Simulation summary

Formula; Space group; System; Theory; Remark; Smallest-magnitude principal value of the ¹⁷⁷Hf hyperfine tensor [MHz]; ¹⁷⁷Hf HFC principal value Aii (second largest in magnitude) [MHz]; Largest-magnitude principal value of the ¹⁷⁷Hf hyperfine tensor [MHz]
monoclinic HfO2; P21/c; Mg on Hf's site next to Zr on Hf's site, charge -1, spin 1/2, about C1 symmetry, nucleus: Hf with 7 O at 2.04 to 2.23 Å, 2.23 Å from the atom with the most spin; HSE06 hybrid DFT; "this charge is never the stable one; the isotropic part lacks core polarization"; -14.9; -15.7; -17.5
HfZrO4; Pc; Al on Zr's site next to Si on Hf's site, polar orthorhombic phase, Hf and Zr in alternate (001) planes, charge 0, spin 1/2, about C1 symmetry, nucleus: Hf with 7 O at 2.00 to 2.74 Å, 2.74 Å from the atom with the most spin; HSE06 hybrid DFT; "a lower, rearranged state exists; the isotropic part lacks core polarization"; -4.58; -4.99; -5.14